r2SCAN run on RbBrCl2 (R-3m), neutral Br_Cl, simulation box of 48 atoms finished: mean outward shift of the defect site's first shell of neighbours = 0.026 Å, largest shift of a host atom = 0.106 Å
r2SCAN run on Ga3In3PSb5 (Pmm2), neutral V_In (next to 4 Sb), simulation box of 24 atoms finished: mean outward shift of the defect site's first shell of neighbours = -0.387 Å, largest shift of a host atom = 0.407 Å
r2SCAN run on In2PbBr6 (indium lead bromide) (R3), neutral V_In (site 1 of 2), simulation box of 36 atoms finished: mean outward shift of the defect site's first shell of neighbours = 0.209 Å, largest shift of a host atom = 1.165 Å
r2SCAN run on Nb2MoRu9 (P4/mmm), neutral Ru-on-Nb antisite, 48-atom cell finished: mean outward shift of the defect site's first shell of neighbours = -0.065 Å, largest shift of a host atom = 0.075 Å
HSE06 run on PbP2O6 (P21/c), neutral V_P (site 1 of 4), simulation box of 72 atoms finished: mean outward shift of the defect site's first shell of neighbours = -0.309 Å, largest shift of a host atom = 1.552 Å
r2SCAN run on Pd2CuSn (P4/mmm), neutral Sn vacancy, 32-atom cell finished: mean outward shift of the defect site's first shell of neighbours = -0.051 Å, largest shift of a host atom = 0.096 Å
r2SCAN run on Ca3Mg2Cu2P4 (calcium magnesium copper phosphide) (P-3m1), neutral V_Cu, simulation box of 33 atoms finished: mean outward shift of the defect site's first shell of neighbours = 0.118 Å, largest shift of a host atom = 0.118 Å
r2SCAN run on Ge4SSeTe2 (R3m), neutral Ge_S, simulation box of 32 atoms finished: mean outward shift of the defect site's first shell of neighbours = -0.055 Å, largest shift of a host atom = 0.094 Å